Computed values

[r²SCAN on r²SCAN+rVV10 geometries] amorphous HfO2 surface with F at an areal density of 6.7 atoms/nm², O atom (bonded to C, and to Hf of the surface; accepting an H bond from O) of intact adsorbed hexafluoroacetylacetone (enol), at a coverage of 0.84/nm² (remark: one small patch, and a learned potential made the glass; the surface is metastable, as it has a lower form; a bond of the surface opens): ground-state QTAIM charge of O = -1.23 e, Bader charge of O with the core hole (hole charge included) = -0.71 e, adsorbate Bader electron gain in the core-hole state (overstates charge transfer) = 0.31